First-principles data

Ga$_{2}$Se$_{3}$ (C2/m), substitutional Ge impurity at the Ga site (4-fold site), site fraction 1/12 | mBEEF (remark: doubtful: a missing or small moment may come from starting with too little spin, or none) | calculated width of the largest electronic gap close to E$_{F}$ 0.977 eV | calculated ε(lowest unoccupied) − ε(highest occupied) 0.000 eV; vs measured: undoped Ga2Se3 (phase not stated): band gap 1.9 eV